First-principles data

benzene adsorbed on bare monoclinic HfO2(-111) (coverage 0.76 per nm², intact) was studied in rev-vdW-DF2//r²SCAN+rVV10, where its adsorption energy, defined as E(adsorbate/surface) − E(surface) − E(free adsorbate) equals -0.73 eV.
Within RPBE-D3//r²SCAN+rVV10, CO on fluorinated anatase TiO2(001) (4.7 terminal F/nm²) (coverage 0.78 per nm², intact) (remark: not checked against measurements; the real surface's reconstruction is left out) is found to have an adsorption energy, defined as E(adsorbate/surface) − E(surface) − E(free adsorbate) of -0.01 eV.
HNMe2 adsorbed on α-cristobalite SiO2(101) with 4.9 NH2 per nm² (coverage 0.61 per nm², intact) was studied in r²SCAN+rVV10 (remark: not checked against measurements; the surface is metastable, as it has a lower form), where its adsorption energy, defined as E(adsorbate/surface) − E(surface) − E(free adsorbate) equals -0.53 eV.
SiH2Cl2 adsorbed on Ru/Si-terminated CsCl-type RuSi(110) precovered with 2.1 tmm per nm² (0.97 nm² cell, tmm: trimethylenemethane) was studied in RPBE//rev-vdW-DF2 (remark: the same calculation in rev-vdW-DF2 missed its lab check on clean surfaces; the surface itself rearranges; the layer rearranges into a higher form than its reference, and a lower one may exist; an adsorbed state may be short-lived; it may split as it lands), where its energy of adsorption (negative = exothermic) equals 0.01 eV and its change in adsorption energy relative to the clean surface (positive = weaker binding) equals 0.79 eV.
Within RPBE//rev-vdW-DF2, adsorbed H2O on Mo(321) with preadsorbed C6H6 at 1.2 per nm² (1.67 nm² cell) (remark: the same calculation in rev-vdW-DF2 missed its lab check on clean surfaces) is found to have an energy of adsorption (negative = exothermic) of -0.51 eV.
adsorbed Ir(CH2CHCH2)3 on Ir(111) with preadsorbed CH2CHCH2 at 1.9 per nm² (1.61 nm² cell) was studied in optB88-vdW//rev-vdW-DF2 (remark: the same calculation in rev-vdW-DF2 missed its lab check on clean surfaces), where its energy of adsorption (negative = exothermic) equals -1.16 eV.
Within rev-vdW-DF2//r²SCAN+rVV10, ClF3 adsorbed on the hydroxylated bixbyite Y2O3 (111) surface (3.1 bridging OH nm⁻²) (coverage 0.52 per nm², intact) (remark: not checked against measurements; at best metastable, as a reacted form is lower in r2SCAN+rVV10) is found to have an adsorption energy, defined as E(adsorbate/surface) − E(surface) − E(free adsorbate) of -2.32 eV.
SiH3N(CH3)2* on Co–Si-terminated CoSi(100) with 1.9 preadsorbed Cp groups per nm² (1.56 nm² cell) was studied in r²SCAN+rVV10//rev-vdW-DF2 (remark: the same calculation in rev-vdW-DF2 missed its lab check on clean surfaces; it may split as it lands; the slab's lower magnetic state isn't used), where its energy of adsorption (negative = exothermic) equals -2.15 eV.
atomic Cl on Si-terminated tetragonal MoSi2(112) with 1.8 C6H6 per nm² preadsorbed (1.65 nm² cell) was studied in RPBE//rev-vdW-DF2 (remark: the same calculation in rev-vdW-DF2 missed its lab check on clean surfaces; an adsorbed state may be short-lived), where its energy of adsorption (negative = exothermic) equals -3.28 eV.
Within HSE06-D3//r²SCAN+rVV10, Hf(NMe2)4 adsorbed on GaN(0001), with three F for every four top Ga atoms (coverage 0.95 per nm², intact) (remark: not checked against measurements; partly dissociated, with a bond stretched by over 18%; the slab has an unscreened polarization field; a bond of the surface opens) is found to have an adsorption energy, defined as E(adsorbate/surface) − E(surface) − E(free adsorbate) of -5.21 eV.
Within RPBE-D3//r²SCAN+rVV10, SiMe2(NMe2)2 adsorbed on bare GaAs(110) (coverage 0.74 per nm², intact) (remark: the same calculation in r2SCAN+rVV10 missed its lab check) is found to have an adsorption energy, defined as E(adsorbate/surface) − E(surface) − E(free adsorbate) of -0.82 eV.
atomic Cl adsorbed on Ni/Si-terminated NiSi(111) precovered with 1.9 dmap per nm² (1.54 nm² cell, dmap: 1-dimethylamino-2-propoxide) was studied in rev-vdW-DF2 (remark: this method missed its lab check on clean surfaces; the layer has a lower arrangement that the search missed), where its energy of adsorption (negative = exothermic) equals -3.85 eV.